Calculated properties

Q: What does EAM (force field) give for PdPt2Ti2 (P4/mbm)?
A: The elastic constant C44 is 43.17 GPa and the Poisson's ratio (Voigt–Reuss–Hill average) is 0.423.